vacancy-compensated Gd-doped Pca2₁ HfO2, Gd on 6.25% of cation sites and vacancies on 1.56% of O sites ((001) film with εxx = εyy = -1% in the film plane, one Hf30Gd2O63 SQS supercell, homogeneous reversal via space group Pbcm, O atoms traversing the cation planes) was studied in r²SCAN+rVV10, where its average anion displacement relative to the cations equals 0.695 Å and its path-averaged effective charge of an anion equals -2.01 e.